Simulation summary

Q: What does PBEsol give for HfSi2C3 [P63mc]?
A: The density is 6.225 g/cm³, the mean distance to the nearest neighbour is 1.933 Å, the lattice constant a is 3.208 Å, the lattice constant c is 16.20 Å and the mean distance from the Hf site to its 4 nearest neighbours is 2.109 Å.

Task: estimate the PBEsol result for Mg3Sr [P63/mmc] (+2.25% biaxial strain in the (0001) plane, other dimensions held) (remark: doubtful).
Answer: energy relative to the unstrained cell 5.277 meV/atom

Q: What does HSE06@PBE give for O3W [Pm-3m] (+1.6% biaxial strain in the (111) plane, other dimensions held)?
A: The theoretical smallest direct gap is 3.090 eV.
When unstrained O3W (P21/c) is measured, the smallest direct gap is 3.5 eV (direct optical gap, photoelectrochemical).

Task: estimate the PET-MAD-S 1.6 (machine-learned potential) result for ordered Sn0.5Ge0.25Si0.25 [C2/m].
Answer: volume 27.7 Å³ per atom

Task: estimate the PET-MAD-S 1.6+D3(BJ) (machine-learned potential) result for KNbO3 [Pm-3m] (+3% biaxial strain in the (001) plane).
Answer: lowest optical phonon at the zone centre (negative if imaginary) -309.8 cm⁻¹

Q: What does r²SCAN give for AlGaN6Y4 [Cm] (on the lattice of In4AlGaN6) (remark: doubtful)?
A: The hole mass (harmonic mean over directions) is 1.976 m_e.

Q: What does PBEsol give for ZrMoN2 [P3m1]?
A: The density is 8.229 g/cm³, the mean distance to the nearest neighbour is 2.207 Å, the lattice constant a is 2.949 Å, the lattice constant c is 17.30 Å and the mean distance from the Zr site to its 6 nearest neighbours is 2.281 Å.

Q: What does WC give for ordered Sc0.5In0.5N [P4/mmm]?
A: The theoretical band gap is 0.55 eV.

Q: What does HSE06@PBE give for O5PbS2 [P21/c] (+1% biaxial strain in the (001) plane)?
A: The theoretical smallest direct gap is 5.069 eV.

Task: estimate the PBEsol result for C5Si7 [P3m1].
Answer: volume 11.7 Å³ per atom

Q: What does r²SCAN give for Au2CoCuSn4 [P2/m] (+1.5% uniaxial strain along [001], other dimensions held)?
A: The density of states within about 0.2 eV of the Fermi level is 0.494 states/eV per atom, the energy relative to the unstrained cell is 1.875 meV/atom and the uniaxial stress, positive in tension is 2.077 GPa.

Task: estimate the HSE06@PBE result for Se2Sn [Fd-3m].
Answer: theoretical smallest direct gap 1.122 eV
In experiments on Se2Sn (CdI2 type, P-3m1), the smallest direct gap is 1.97 eV (single crystal, 77 K, allowed direct transitions, optical absorption edge).